PBE gives InN3ScY (#44) a unit cell dimension a of 3.337 Å, a cell parameter along the b axis of 4.734 Å, a c of 9.914 Å, a crystallographic density D_x of 6.163 g/cm3, an avg. NN distance r_NN of 2.304 Å and a shortest interatomic distance d_min of 2.262 Å.

HSE06@PBE predicts that a (11-20) slab of AlB2GaN4 (#156) (4.3 Å film) has an electron affinity (EA) of 3.11 eV.

PBE gives a (11-20) slab of As2Ga3P (#156) (9.9 Å film) (remark: doubtful: it includes the strain energy of another functional's geometry) a γ_surf of 0.63 J/m^2.

revPBE+D3(BJ) gives Al5P2As3 (Cm) a reciprocal of the direction-averaged inverse hole effective mass of 0.295 mₑ.

rSCAN predicts that the (001) surface of LiF (Fm-3m) (22.0 Å film) has an electron affinity (EA) of 0.44 eV. In the lab, LiF (Fm-3m) shows an electron affinity of 1 eV (nanostructure, 15 nm nanocrystalline film on Si(001), not epitaxial, (e).

LDA predicts that a (100) slab of CaCoFeP2 (#119) (5.7 Å film) (remark: doubtful) has a N(E) within ~0.2 eV of E_F of 0.794 states/eV per atom.

MACE-MPA-0 (machine-learned potential) predicts that AgCuIn4 (#97) has a bulk elastic modulus of 54 GPa.

PBE predicts that a (001) slab of molybdenum (Mo) (#229) (4.7 Å film) has an electron work function of 4.02 eV. Experiment gives it a work function of 4.5 eV (single crystal, (001) face, thermionic emission).

PBE+D3 predicts that CuO6Si2Zn (#8) (remark: doubtful: it includes the strain energy of another functional's geometry) has a formation energy from the elements of -1.83 eV atom⁻¹.

WC predicts that a (001) slab of B20 cobalt monosilicide (#198) (6.6 Å film) has an electron work function of 4.52 eV. In the lab, CoSi (P213) shows a work function of 4.87 eV (polycrystal).

r2SCAN predicts that Cd2Ga3InS8 (#5) has a formation energy from the elements of -0.80 eV atom⁻¹.

PBEsol predicts that GeLiTl (#186) has a unit cell dimension a of 4.492 Å and a c of 7.401 Å.